{"formula": "As1 Ca1 Ga1 O1", "sg": "#186", "case": "sheared by +1.5% between the [0001] and [1-100] axes", "xc": "LDA", "CBM effective mass [m0]": 0.12}
{"formula": "C10H11NTe", "sg": "#2", "case": "external pressure of 1 GPa", "xc": "rVV10", "CBM effective mass [m0]": 1.99}